crystal, system, theory, remark, result
α-cristobalite SiO2(101) with 4.9 single silanols per nm², "N atom (in C6H19GaN3; bonded to H, 2 C and Ga; donating an H bond to O) of reacted Ga(NMe2)3 (turned into C6H19GaN3 (with H from the slab, on O)), coverage 0.61 per nm²", r2SCAN ΔSCF on r2SCAN+rVV10 geometries, "its lab check passed, but had no case like this; other products may be lower", "core-level N 1s binding energy (from the vacuum level of the adsorbate-free surface, calibrated to one measured line) 406.40 eV"
a-Si₃N₄ with 4.3 NH₂/nm² and 4.3 NH/nm², "surface N atom (bonded to H and Si, and to O of the adsorbate; 0.6 Å below the adsorbate-free surface's top heavy atom) beside adsorbed atomic O, adsorbate coverage of 0.86 per nm²", PBEsol ΔSCF on r2SCAN+rVV10 geometries, "its lab check passed, but had no case like this; one small patch, and a learned potential made the glass; the surface is metastable, as it has a lower form; a bond of the surface opens; less sure, as electrons probably drifted into a level that the hole pulls down", "core-level N 1s binding energy (from the vacuum level of the adsorbate-free surface, calibrated to one measured line) 403.24 eV; core-level N 1s binding-energy shift (relative to the substrate's own line) 2.08 eV"